Computed values

RPBE//rev-vdW-DF2 run on W(CH3C(CH2)(CH3)N)((CH3)3CN) adsorbed on W(110) (remark: the same calculation in rev-vdW-DF2 missed its lab check; a ligand is bound by another atom than usual) finished: formation energy relative to W(s), CH4(g), NH3(g) and H2(g) = 7.19 eV
transition-state theory on optB88-vdW//r2SCAN+rVV10 run on a-Al2O3 (7.2 OH/nm²), reaction O-H* + MoCp2H2 → O-MoH2(C5H5)* + CpH (MoCp2H2 = bis(cyclopentadienyl)dihydridomolybdenum), 1.11 nm² supercell, gas pressure 10 Pa (remark: r2SCAN+rVV10 missed its lab check on sticking probabilities; one patch of a glass that a learned potential made; the slab has a lower form) finished: log10 of the site-normalized net reaction rate in s⁻¹ at 150 °C, with competing channels neglected = -4.7, log10 of the site-normalized net reaction rate in s⁻¹ at 250 °C, with competing channels neglected = -3.5, log10 of the site-normalized net reaction rate in s⁻¹ at 350 °C, with competing channels neglected = -3.1, log10 of the site-normalized net reaction rate in s⁻¹ at 450 °C, with competing channels neglected = -2.7
transition-state theory on RPBE//r2SCAN+rVV10 run on clean stepped Si(001)-2×1 with rebonded SB steps, reaction NH3(g) → NH2* + H* (dissociative adsorption) at two neighbouring rebonded atoms at a step's foot (bare Si and bare Si), 4.73 nm² supercell (remark: r2SCAN+rVV10 missed its lab check on barriers; its electronic state is in doubt; other bonds change too; the steps were kept buckled, though a level form with spins is lower in some methods) finished: log10 of the surface reaction rate constant in s⁻¹, starting from the adsorbed state, at 400 °C = 8.0, log10 of the surface reaction rate constant in s⁻¹, starting from the adsorbed state, at 600 °C = 9.0, log10 of the surface reaction rate constant in s⁻¹, starting from the adsorbed state, at 800 °C = 9.6, log10 of the surface reaction rate constant in s⁻¹, starting from the adsorbed state, at 1000 °C = 10.1
CCSD(T)//ωB97X-D3(BJ) run on dissociative electron ionisation of an isolated PFBr2 molecule giving neutral PBr2, F⁺ and 2 outgoing electrons (remark: not checked against measurements) finished: thermodynamic threshold energy at 0 K = 22.19 eV
rev-vdW-DF2//r2SCAN+rVV10 run on Cu(110) surface carrying 16.7 adsorbed sulfur atoms per nm², with no termination before adsorption, removal of one surface atom as Cu(g), 0.72 nm² supercell (remark: not checked against measurements; a rebuilt layer, which a real surface needn't reach; an upper bound) finished: minimum removal energy over the sites sampled, any ligands coming from the surface = 3.89 eV
r2SCAN meta-GGA run on a-InGaZnO4 obtained at a quenching rate of 3 K ps⁻¹, Ga atom (bonded to 4 O; 2.99 Å from the defect) at an O vacancy holding two H (charge 0; as two H on metals; the missing O was bonded to 2 In and 1 Ga; nearest metals Ga at 1.9 Å, In at 2.0 Å, In at 2.5 Å, Zn at 3.1 Å and Ga at 3.4 Å) (remark: not checked against measurements; a learned potential made the glass; with the core hole its sign may differ) finished: initial-state contribution to the Ga 1s binding energy shift from the average over Ga atoms in the defect-free film = 0.14 eV, defect-induced initial-state shift in the Ga 1s binding energy of the same atom = -0.02 eV
r2SCAN + transition-state theory with a kT/h prefactor run on a Si dangling bond (backed by three Si) near the interface of SiO2 on Si0.75Ge0.25(001) strained to Si, 0.8 Å into the Si0.75Ge0.25 from interface 2, total charge 0, reaction: Si-H + H2O → Si-OH + H2 (remark: one path at one site in one model; not checked against measurements) finished: order of magnitude, log10(k/s⁻¹), of the forward rate with zero-point vibrational energy correction at 125 °C = -0.7, order of magnitude, log10(k/s⁻¹), of the forward rate with zero-point vibrational energy correction at 400 °C = 5.1, log10(k_reverse [s⁻¹]) at 125 °C, incl. ZPE = -4.6, log10(k_reverse [s⁻¹]) at 400 °C, incl. ZPE = 2.8
r2SCAN+rVV10 on rev-vdW-DF2 geometries run on bare Co(0001), ordered monolayer of the alcohol C4H10O (R-OH → RO* + ½ H2, R = butyl), 3.81 molecules per nm², 1 per cell (remark: this kind of calculation missed its lab check; such changes were mostly too negative) finished: ΔWF upon coating = -1.86 eV
r2SCAN+rVV10 run on adsorbate-free Ru(0001), reaction NMe2* → NMe* + CH3* (ligand's decomposition on a metal; following HNMe2 → NMe2* + H), 1.01 nm² supercell finished: zero-point vibrational energy correction to the barrier height = -0.08 eV, zero-point energy correction to the reaction energy = -0.10 eV
DFT (PBEsol) run on α-cristobalite SiO2(101) with a single-silanol density of 4.9 nm⁻², band of the bend of OH bonded to Si (the 2nd highest in wavenumber of 3 such; one mode per cell) at the reacting site after the step O-H* + Si(nPr)(OMe)3 → O-Si(nPr)(OMe)2* + MeOH, 1.6 nm² surface cell (remark: not checked against measurements; the product may have lower forms) finished: IR intensity per cell with the field normal to the surface = 4.0 km/mol
HSE06 (partly with r2SCAN force constants) + T-matrix and Boltzmann transport run on zinc-blende InP (F-43m, No. 216), Ca_In, defect charge -1, concentration 1e20 cm⁻³, carrier-phonon scattering not included (remark: the same calculation in r2SCAN missed its lab check on dopants that give free carriers) finished: κ_L (300 K, defect mass perturbation only) = 41.9 W/(m·K)
rev-vdW-DF2 run on the reaction Cu(iPr-amd)* → Cu* + iPr-amd* on Al-terminated θ-CuAl2(001) precovered with 6.6 CH3 per nm², 1.83 nm² cell, iPr-amd: N,N'-diisopropylacetamidinate (remark: the surface itself rearranges; the layer rearranges into a higher form than its reference, and a lower one may exist) finished: breaking Cu-N bond distance at the TS = 2.86 Å, ν‡ (magnitude of the imaginary frequency, fixed slab) = 62 cm-1, q_Bader(ads) at the TS = -1.46 e, zero-point energy correction to the forward activation energy = -0.05 eV
HSE06 hybrid DFT run on ZB GaAs, O_As, charge 0, spin 1/2, about C3v symmetry, nucleus: As with 4 Ga at 2.45 to 2.51 Å, 4.57 Å from the atom with the most spin, mean of 6 alike (remark: this charge is never the stable one) finished: C_Q(⁷⁵As) = 31.5 MHz, asymmetry parameter of the electric-field-gradient (EFG) tensor = 0.23, net unpaired spin inside the atomic Voronoi polyhedron = 0.007 electrons, integrated p spin density inside the atomic PAW sphere = 0.002 electrons
rev-vdW-DF2 run on SiF3I adsorbed on CoSi(100) exposing both Co and Si atoms (remark: this method missed its lab check on binding energies) finished: free energy of adsorption with harmonic vibrational contributions at 200 °C and 10 Pa = 0.50 eV, free energy of adsorption with harmonic vibrational contributions at 300 °C and 10 Pa = 0.74 eV, free energy of adsorption with harmonic vibrational contributions at 400 °C and 10 Pa = 0.98 eV
r2SCAN on r2SCAN+rVV10 geometries run on hydrogen ion (proton) bound to O at the 180° ferroelectric domain wall on (100) in polar orthorhombic (Pca2₁) ZrO2, no sign change of the tetragonal X_2⁻ mode, polar layers in register, net charge +1, defect at fractional position (0.25, 0.75, 0.25) of the nonpolar parent, O site with CN = 3, wall area 51 Å² per defect, wall migration by the shift-inside path (O stays in its cation tetrahedron) (remark: not checked against measurements; depends on the cell's width) finished: intrinsic domain-wall motion barrier (no defect) for the same wall area = 0.182 eV
HSE06 on r2SCAN geometries run on bulk ZnO (P63mc) in which lanthanum occupies 6.25% of the zinc positions (impurity density 2.6×10²¹ cm⁻³), periodic charge-neutral doping, pristine r2SCAN lattice constants, SOC not included (remark: not checked against measurements) finished: Fermi level relative to the conduction band minimum in the rigid-band model of the undoped host with the same number of electrons = 1.760 eV, DOS(E_F) of the pristine host under equivalent rigid-band electron doping = 3.1e+21 per eV per cm³
PBEsol (partly with r2SCAN force constants) + T-matrix and Boltzmann transport run on cubic diamond (C), H_i, defect charge -1, concentration 1e20 cm⁻³, carrier-phonon scattering not included (remark: the same calculation in r2SCAN missed its lab check on dopants that give free carriers; from a small supercell, whose images affect the defect strongly) finished: mode-averaged phonon-defect scattering rate at 4 THz with only the interatomic force constants (IFCs) perturbed = 0.16 ns⁻¹, mode-averaged phonon-defect scattering rate at 6 THz with only the interatomic force constants (IFCs) perturbed = 0.86 ns⁻¹, mode-averaged phonon-defect scattering rate at 8 THz with only the interatomic force constants (IFCs) perturbed = 3.1 ns⁻¹, mode-averaged phonon-defect scattering rate at 12 THz with only the interatomic force constants (IFCs) perturbed = 25 ns⁻¹, mode-averaged phonon-defect scattering rate at 16 THz with only the interatomic force constants (IFCs) perturbed = 85 ns⁻¹, mode-averaged phonon-defect scattering rate at 24 THz with only the interatomic force constants (IFCs) perturbed = 50 ns⁻¹
rev-vdW-DF2 run on the reaction Ti(CH3CH(CH3)O)4* → Ti(CH3CH(CH3)O)3* + CH3CH(CH3)O* on Al-terminated γ-TiAl(110) (remark: this method puts whole depositions too far uphill) finished: reaction energy at infinite separation of the adsorbed species = 0.20 eV
transition-state theory on RPBE with PBEsol's prefactor run on single Rh adatom at an A-type step on Rh(111) with 50% Cu in the edge row, at every other site (remark: the same calculation in r2SCAN+rVV10 missed its lab check on barriers; the added element's arrangement is assumed) finished: hop frequency per pathway on the terrace at 25 °C = 3.6e+09 s⁻¹, hop frequency per pathway on the terrace at 100 °C = 1.3e+10 s⁻¹, hop frequency per pathway on the terrace at 250 °C = 6e+10 s⁻¹
r2SCAN+rVV10 run on germanium (100) surface, initially bare with p(2×2) buckled dimers, after adsorption of 4.7 × 10¹⁴ HCl molecules/cm², 1.28 nm² supercell (remark: a rebuilt layer, which a real surface needn't reach) finished: mean Bader charge before modification of surface Ge bonded to 1 Cl of the added atoms = 0.08 e, ⟨q_Bader⟩ after modification, surface Ge coordinated by 1 added Cl = 0.49 e, starting mean length of the surviving Ge–Ge back bonds at surface Ge to which 1 added Cl will be bonded = 2.509 Å, post-modification average Ge–Ge back-bond distance (unbroken bonds) at surface Ge sites with 1 added Cl = 2.471 Å
ωB97M-V//ωB97X-D3(BJ) run on bimolecular gas-phase abstraction step H + WF5 → WF4 + HF (remark: this method missed its lab check on transition metals' reaction enthalpies; strong spin-orbit coupling is left out) finished: enthalpy of reaction at 298 K = -117.5 kJ mol⁻¹, Gibbs free energy change for the reaction at 100 °C and 1 bar = -124.0 kJ mol⁻¹, Gibbs free energy change for the reaction at 200 °C and 1 bar = -125.7 kJ mol⁻¹, Gibbs free energy change for the reaction at 300 °C and 1 bar = -127.2 kJ mol⁻¹, Gibbs free energy change for the reaction at 400 °C and 1 bar = -128.5 kJ mol⁻¹
TASK run on near-interfacial H_i defect in an a-SiO2/a-InGaZnO4 stack, on the a-InGaZnO4 side, 1.0 Å from interface 1, bonds: 1 O at charge +1, 2 Ga at charge -1 (remark: one site in one model; shallow levels aren't counted) finished: lowest-formation-energy charge state across the whole amorphous InGaZnO4 band gap = 1 e
LC-ωPBE-D3(BJ)/SMD//B3LYP-D4 run on the aqueous cleavage of the Hf-O bond of HfF3-OSi(OH)3 (a cluster model of a silicate of Hf) by HF, 3 further explicit waters, etchant at 1 mol/L, a path on which the metal first binds the new group (remark: this method missed its lab check; in ωB97M-V/SMD it lies below a neighboring minimum, so is no barrier from that side; includes the metal's uptake of water; the metal may hold too few waters; forms with a further bridge, which can be much lower, were left out) finished: ΔG‡(TS2, H transfer) measured from the separated reactants at 25 °C = -39.7 kJ mol⁻¹, TS3 free energy referenced to the free reactants (H transfer, 25 °C) = -78.5 kJ mol⁻¹
DD-RSH-CAM run on tungstenite (WS2) (P6_3/mmc, No. 194), Ta_i (remark: a lower state may be missing; spin-orbit coupling matters here, and is left out; less sure for a partly filled d or f shell; this method missed its lab check) finished: ε(0/+2) − E_v = 1.20 eV, E_c − ε(0/+2) = 0.42 eV, ε(-1/0) − E_v = 1.49 eV, E_c − ε(-1/0) = 0.13 eV
ωB97M-V/C-PCM//B3LYP-D4 run on Mo–O bond cleavage in MoO2(OH)-OMoO2OH (a cluster model of MoO3) by H2O2 in aqueous solution with the reagent's O–O bond left intact, 3 additional explicit waters, etchant concentration 1 mol/L, via initial coordination of the entering group to the metal (remark: this method missed its lab check; the metal has fewer neighbors than in many solids, so may react far more easily than its film; the metal may hold too few waters; ωB97M-V's barriers on metals are below measured ones; forms with a further bridge, which can be much lower, were left out) finished: free energy of activation ΔG_act (25 °C, max. rise from reactants or any prior minimum) = 54.4 kJ mol⁻¹, log10 k (Eyring, per bond, k in s⁻¹, 25 °C, 1 M etchant) = 3.3
r2SCAN+rVV10 run on anatase phase of GeO2, sp. gr. I41/amd, zero applied stress (remark: not checked against measurements) finished: fractional contribution of oxygen to the valence band edge = 0.98, Ge-projected weight of the conduction band edge = 0.61, O-projected weight of the conduction band edge = 0.39
HSE06 on r2SCAN+rVV10 geometries run on unsupported (010) nanosheet comprising 6 cationic layers of orthorhombic Pca21-ZrO2, polarization along c, H2O adsorbed on both sides, 3 per side per 27 Å² surface cell (remark: not checked against measurements; some molecules are loosely bound and turn easily; sensitive to the arrangement of H) finished: magnitude of the vacuum potential step across the slab = 0.01 eV, IP − IP_bare (each from the bulk valence band edge and averaged over both faces) = -1.24 eV
RPBE on r2SCAN geometries run on cubic TaC (Fm-3m, No. 225), vacancy-mediated Co diffusion, replacing tantalum, with a tantalum-site vacancy as its partner (remark: not checked against measurements) finished: vacancy–solute binding energy, positive for attraction = -0.05 eV
r2SCAN+rVV10 run on clean AlN(10-10) slab, surface Al atom (bonded to 3 N, and to N of the adsorbate; level with the adsorbate-free surface's top heavy atom) beside intact adsorbed pyridine, adsorbed at an areal density of 1.08/nm² finished: shortest Al–N bond length = 1.80 Å, largest bonded Al–N distance = 1.88 Å, Al(surface)-N(adsorbate) bond distance = 2.02 Å
HSE06 hybrid DFT run on monoclinic HfO2, Mg_i (remark: the guest may have taken a host atom's site; this charge state isn't settled) finished: nearest-neighbour Mg–O distance, charge state -2 = 1.93 Å
DFT-LDA run on tetragonal (P42/nmc) ZrO2 with Ga on 6.25% of the cation sites and compensating vacancies on 1.56% of the O sites, stress-free, one quasi-random Zr30Ga2O63 cell (remark: the same calculation in r2SCAN+rVV10 missed its lab check) finished: mean static k value at fixed strain = 36.0, lowest principal low-frequency permittivity at constant strain, electronic plus ionic = 21.6, intermediate principal low-frequency dielectric constant at constant strain, ionic plus electronic = 41.2, largest eigenvalue of the static dielectric tensor at fixed strain = 45.1
r2SCAN meta-GGA run on Te-doped 4H-SiC (P6₃mc, 1.3×10²¹ cm⁻³, 2.78% of Si sites substituted), periodic array of neutral dopants, site beside 4 C (quasi-cubic), at the undoped r2SCAN lattice, site symmetry m (remark: not checked against measurements; another form is close in energy, and other methods may prefer it) finished: average distance from Te to its nearest neighbors = 2.125 Å, shortest nearest-neighbour bond length at the tellurium atom = 2.090 Å, max. Te NN distance = 2.219 Å, off-centre displacement of tellurium = 0.37 Å, mean NN distance d_NN of the replaced atom (undoped host) = 1.885 Å, average linear lattice expansion if the cell were free to relax = 0.494 %